Task: estimate the r²SCAN result for Ge6Lu4Os7 (Im-3m, No. 229).
Answer: volume 16.5 Å³/atom

Q: What does r²SCAN+U+rVV10 give for In3Ti2Cl9 (Cmc21)?
A: The energy above hull is 0.0 meV/atom and the density is 3.44 g/cm³.